ordered Zr0.5Ti0.5Te2 (P2/m), neutral Te vacancy (next to 2 Ti and 1 Zr), 24-atom simulation cell by PBEsol+DMFT => largest persistent d-electron local moment in the paramagnet 0.342 μB, highest instantaneous on-site magnetic moment of the d electrons 1.587 μB
TaSn2PtSe8 (Pm) by SOGGA (remark: doubtful: it includes the strain energy of another functional's geometry) => heat of formation -0.42 eV per atom
HfSn3S7Te (P3m1) by optB86b-vdW => average DOS within approximately ±0.4 eV of the Fermi level 0.166 states/eV per atom
ScPdZn4 (F-43m), neutral Pd-on-Sc antisite, 24-atom cell by HSE (remark: doubtful) => average DOS within approximately ±0.4 eV of the Fermi level 0.315 states/eV per atom
Na2AuCoO4 (Amm2) by r²SCAN (remark: not the ground state) => net magnetization 0.25 μB/atom
S2 Te2 Zr5 (C2/m) by PET-OMat-S (machine-learned potential) => bulk elastic modulus 69 GPa
As5 Ga3 In3 P1 (Pm), Sn atom occupying an In lattice site (next to 2 As and 2 P), 1 out of 6 by r²SCAN (remark: doubtful) => ΔE_sub 1.33 eV
Ruddlesden–Popper Sr3Ti2O7 (I4/mmm), Sb atom occupying a Ti lattice site, 1 out of 8 by ωB97X => calculated energy separation between the highest filled and lowest empty states 0.000 eV
Au2 Mg1 Pd3 (Cmmm) by PET-OMat-S (machine-learned potential) => bulk elastic modulus 128 GPa
ordered Si0.5Ge0.5O2(010) surface (Cmmm), film thickness 9.2 Å by rigid-ion Morse (force field) => surface energy per unit area 1.95 J m⁻²
Cd2 Mg1 S2 Te1 (P3m1) by OFR2 => electron effective mass 0.14 m0
In3 Ir2 Mg3 Pd1 (P-62m) by PET-OMat-S (machine-learned potential) => min. optical phonon freq. at Γ (imag. as negative) 65.33 cm⁻¹